Computed values

| crystal | system | method | remark | net Rh atom uptake per ALD cycle at 400 °C [atoms/nm²] |
|---|---|---|---|---|
| thermal ALD of Rh on Rh(111) from Rh(hfac)(CO)2, then HCHO | doses: 10 Pa for 2 s then 100 Pa for 10 s, with 5 s purges, hfac: hexafluoroacetylacetonate | a mean-field microkinetic model on rev-vdW-DF2 (worse than guessing on published processes) | this model missed its lab check; the model has no sink for the precursor's carbon, so any that stays limits growth; self-limited growth | 0.33 |